Zn_Hf defect near the interface between amorphous HfO2 and the amorphous InGaZn4O7 beneath it, d = 4.7 Å from interface 1 into a-HfO2, local coordination 7 × O by r²SCAN (remark: one site in one model; shallow levels aren't counted; its depth differs with its charge) => stable charge with the Fermi level at the VBM of amorphous InGaZn4O7 0.00 e, stable charge with the Fermi level at the CBM of amorphous InGaZn4O7 -2 e